Calculations on a metal-ferroelectric-metal stack of (001)-oriented P4mm KNbO3 and Ir(001) electrodes at zero bias (16 cation planes thick, ending in NbO2 below and KO above, fcc Ir strained to fit the film, abrupt single-domain model, polarized toward the top interface, planes counted from the interface that the polarization points away from) with r2SCAN+rVV10 (remark: not checked against measurements) yield a density of states at the Fermi level in cation plane 1 of 0.21 per eV per cation, a density of states at the Fermi level in cation plane 2 of 0.0033 per eV per cation, a density of states at the Fermi level in cation plane 3 of 0.0052 per eV per cation, a density of states at the Fermi level in cation plane 4 of 8.6e-05 per eV per cation, a density of states at the Fermi level in cation plane 5 of 0.00044 per eV per cation and a density of states at the Fermi level in cation plane 6 of 4.7e-06 per eV per cation.